First-principles data

- monoclinic Au2InGa4 [C2/m]: PET-MAD-S 1.6 (machine-learned potential) lowest q = 0 optical phonon frequency ν_opt (minus sign if imaginary) 25.24 cm⁻¹
- Ta2Re [I4/mmm]: HSE lowest q = 0 optical phonon frequency ν_opt (minus sign if imaginary) 161.5 cm⁻¹